Calculated properties

Within HSE06 ΔSCF on r2SCAN+rVV10 geometries, a surface O atom (bonded to 2 H and Hf; donating an H bond to Cl; 0.2 Å above the adsorbate-free surface's top heavy atom) beside reacted Si2Cl6 (split into Cl5Si2 (on Hf and O) and Cl (on Hf)) on surface-hydroxylated m-HfO<sub>2</sub>(-111) (2.3 OH_t and 2.3 OH_br per nm²) (surface coverage 0.76 nm⁻²) (remark: its lab check passed, but had no case like this; other products may be lower) is found to have a binding energy E<sub>b</sub> of the oxygen 1s level with respect to the vacuum level of the surface without adsorbates (calibrated to one measured line) of 539.16 eV and an O 1s binding energy shift relative to the substrate peak of 3.96 eV.